Simulation summary

r²SCAN+rVV10 gives a C atom (in C4H10AlO; bonded to H, O and 2 C) of the adsorbed product of the step O-H* + AlMe2(OiPr) → O-AlMe(OiPr)* + CH4 on hydroxylated α-Al<sub>2</sub>O<sub>3</sub>(0001) surface with 15.3 bridging OH groups per nm² (adsorbed at a surface density of 0.73 × 10¹⁴ per cm²) (remark: the product may have lower forms) a shortest bond length C-C of 1.52 Å and a longest bond length C-C of 1.53 Å.